First-principles data

According to MS2, Nb<sub>5</sub>Mn [Cmmm] (remark: doubtful: it includes the strain energy of another functional's geometry) has a heat of formation of 0.00 eV per atom. According to DFT-LDA, RuPtCoNi<sub>2</sub>Al<sub>3</sub> [R3m] (m/n superlattice, m = 1, n = 1) (remark: doubtful: it includes the strain energy of another functional's geometry) has a heat of formation of -0.55 eV per atom. According to optB86b-vdW, a two-dimensional crystal of InSb<sub>2</sub>Se (remark: doubtful: it includes the strain energy of another functional's geometry) has a heat of formation of -0.05 eV per atom. According to GGA-PBEsol, Rh<sub>6</sub>CoNi [P4/mmm] (m/n superlattice, m = 1, n = 1) has a heat of formation of 0.06 eV per atom.